{"compound": "K₂TeI₄Cl₂", "space_group": "C2/m, monoclinic", "method": "r2SCAN+rVV10 shifted to the HSE06 gap", "refractive index at 589 nm (nearly perpendicular to the bc plane)": 2.22, "refractive index at 589 nm (at 8° from c)": 3.02, "refractive index at 589 nm (along b)": 3.17}